Calculated properties

Crystal & Symmetry & Case & Theory & Remark & Result \\
\hline
LaRhIn & P31m & neutral La-on-In antisite, 27-atom cell & DFT-r2SCAN & - & density of electronic states g(E) within roughly 0.4 eV on either side of the Fermi level 0.690 states/eV per atom \\
TaMo$_{3}$S$_{4}$Se$_{4}$ & - & N$_{\mathrm{S}}$ (site 2 of 4) in a sheet, 1 out of 12 & DFT-r2SCAN & - & density of electronic states g(E) within roughly 0.4 eV on either side of the Fermi level 0.274 states/eV per atom \\
Hf$_{2}$V$_{3}$Rh & R-3m & Zr$_{\mathrm{Hf}}$, 1 out of 8 & DFT-HSE06 & doubtful: the average over energy may be far from the value at the Fermi level itself, and can even change the other way & density of electronic states g(E) within roughly 0.4 eV on either side of the Fermi level 0.485 states/eV per atom \\
PuRu3C & Pm-3m & Hf substituting for Pu, 14.3% Hf & DFT-PBEsol & - & density of electronic states g(E) within roughly 0.4 eV on either side of the Fermi level 1.514 states/eV per atom; spin polarization around the Fermi energy 72.28 %; total spin magnetic moment of the cell 22.98 Bohr magnetons; largest on-site spin moment 4.237 Bohr magnetons \\
MgSc$_{3}$N & P1 & - & DFT-r2SCAN & - & density of electronic states g(E) within roughly 0.4 eV on either side of the Fermi level 0.873 states/eV per atom \\
Ca2ZrPt3Ge4 & P-4m2 & - & DFT-PBEsol & - & density of electronic states g(E) within roughly 0.4 eV on either side of the Fermi level 0.450 states/eV per atom; modulus of rigidity (Hill average) 32.87 GPa; Young's modulus (Voigt–Reuss–Hill average) 89.85 GPa; elastic modulus C$_{11}$ 141.6 GPa; elastic modulus C$_{12}$ 85.00 GPa; elastic modulus C$_{13}$ 99.63 GPa \\
BaSr$_{2}$Zn & C2/m & In$_{\mathrm{Zn}}$, 1 out of 8 & DFT-HSE06 & - & density of electronic states g(E) within roughly 0.4 eV on either side of the Fermi level 0.855 states/eV per atom \\
MgScAu$_{2}$ & Fm-3m & neutral Vac$_{\mathrm{Mg}}$, 64 atoms/cell & GAM & - & density of electronic states g(E) within roughly 0.4 eV on either side of the Fermi level 0.610 states/eV per atom \\
CuCN$_{2}$ & Cmcm & freestanding sheet, layer number N = 1 & DFT-r2SCAN & - & density of electronic states g(E) within roughly 0.4 eV on either side of the Fermi level 0.315 states/eV per atom \\
ScS(11-20) surface & P6$_{3}$/mmc & film thickness 7.2 Å & DFT-PBEsol & - & density of electronic states g(E) within roughly 0.4 eV on either side of the Fermi level 0.677 states/eV per atom \\
In5GaP2Sb4 & Cm & neutral In vacancy (site 1 of 5), 24-atom cell & DFT-r2SCAN & - & density of electronic states g(E) within roughly 0.4 eV on either side of the Fermi level 0.167 states/eV per atom \\
Cs$_{2}$KNiF$_{6}$ & Fm-3m & Ba$_{\mathrm{Cs}}$, 1 out of 8 & DFT-PBEsol & - & density of electronic states g(E) within roughly 0.4 eV on either side of the Fermi level 0.362 states/eV per atom; spin polarization around the Fermi energy 52.74 %; total spin magnetic moment of the cell 5 Bohr magnetons; largest on-site spin moment 1.001 Bohr magnetons \\
La3PdAl3Si2 & P31m & - & optB86b-vdW & - & density of electronic states g(E) within roughly 0.4 eV on either side of the Fermi level 0.498 states/eV per atom \\
Pt$_{5}$B$_{2}$ & P-1 & neutral Pt$_{\mathrm{i}}$, 28 atoms/cell & DFT-PBEsol & - & density of electronic states g(E) within roughly 0.4 eV on either side of the Fermi level 0.463 states/eV per atom \\
Ti$_{6}$O$_{2}$N & P4$_{2}$/mnm & - & DFT-PBEsol & - & density of electronic states g(E) within roughly 0.4 eV on either side of the Fermi level 0.593 states/eV per atom; frequency of the highest optical mode at Γ in the computed cell 643.3 cm-1 \\
Ag$_{2}$AuIn & Fm-3m & - & DFT-r2SCAN & - & density of electronic states g(E) within roughly 0.4 eV on either side of the Fermi level 0.256 states/eV per atom \\
InSn3 & I4/mmm & - & DFT-HSE06 & doubtful & density of electronic states g(E) within roughly 0.4 eV on either side of the Fermi level 0.444 states/eV per atom \\
Sn$_{8}$Si$_{7}$C & P1 & neutral Vac$_{\mathrm{Si}}$ (site 3 of 7), 32 atoms/cell & DFT-r2SCAN & - & density of electronic states g(E) within roughly 0.4 eV on either side of the Fermi level 0.182 states/eV per atom \\
Zr$_{2}$C & P-3m1 & Ti$_{\mathrm{Zr}}$, dopant: Ti, 12.5% & DFT-HSE06 & - & density of electronic states g(E) within roughly 0.4 eV on either side of the Fermi level 0.524 states/eV per atom \\
SrAu$_{2}$Ga$_{2}$ & P4/nmm & neutral Vac$_{\mathrm{Ga}}$ (5-fold site), 30 atoms/cell & BEEF-vdW & - & density of electronic states g(E) within roughly 0.4 eV on either side of the Fermi level 0.449 states/eV per atom \\
L12 NbRu$_{3}$ & Pm-3m & Pb$_{\mathrm{Ru}}$, 1 out of 24 & DFT-PBEsol & - & density of electronic states g(E) within roughly 0.4 eV on either side of the Fermi level 1.014 states/eV per atom \\
Y$_{2}$Pt$_{4}$NiAl$_{3}$ & P-4m2 & - & vdW-DF2 & - & density of electronic states g(E) within roughly 0.4 eV on either side of the Fermi level 0.570 states/eV per atom \\
Ti$_{3}$Pd$_{2}$Al$_{2}$ & R-3m & - & DFT-HSE06 & - & density of electronic states g(E) within roughly 0.4 eV on either side of the Fermi level 0.296 states/eV per atom; spin polarization around the Fermi energy 25.13 %; largest on-site spin moment 1.333 Bohr magnetons \\
padmaite (PdBiSe) & - & Pt$_{\mathrm{Pd}}$, 1 out of 8 & DFT-r2SCAN & - & density of electronic states g(E) within roughly 0.4 eV on either side of the Fermi level 0.394 states/eV per atom \\
Ta$_{2}$WSn & Ama2 & - & vdW-DF-cx & - & density of electronic states g(E) within roughly 0.4 eV on either side of the Fermi level 0.539 states/eV per atom \\
C54 TiSi$_{2}$ & Fddd & Pd$_{\mathrm{Si}}$, 1 out of 24 & DFT-PBEsol & - & density of electronic states g(E) within roughly 0.4 eV on either side of the Fermi level 0.455 states/eV per atom \\
CoAsS & Pmn2$_{1}$ & O$_{\mathrm{S}}$, 1 out of 8 & HISS & - & density of electronic states g(E) within roughly 0.4 eV on either side of the Fermi level 0.001 states/eV per atom \\
Zr$_{10}$NiSnSb$_{4}$ & C2 & neutral Sn$_{\mathrm{Zr}}$ (6-fold site), 32 atoms/cell & DFT-PBEsol & - & density of electronic states g(E) within roughly 0.4 eV on either side of the Fermi level 0.852 states/eV per atom \\
Ti$_{3}$NbCo$_{4}$Cu$_{2}$ & Amm2 & - & vdW-DF2 & - & density of electronic states g(E) within roughly 0.4 eV on either side of the Fermi level 0.839 states/eV per atom \\
La$_{2}$Ni$_{2}$GeSi & P4mm & neutral Vac$_{\mathrm{Ni}}$, 24 atoms/cell & HSE12 & - & density of electronic states g(E) within roughly 0.4 eV on either side of the Fermi level 0.517 states/eV per atom \\
φ-AgIn2 & I4/mcm & Bi substituting for Ag, 1 in 8 & DFT-r2SCAN & - & density of electronic states g(E) within roughly 0.4 eV on either side of the Fermi level 0.376 states/eV per atom \\
Si$_{4}$CSn$_{3}$ & P-4m2 & - & DFT-HSE06 & - & density of electronic states g(E) within roughly 0.4 eV on either side of the Fermi level 0.172 states/eV per atom \\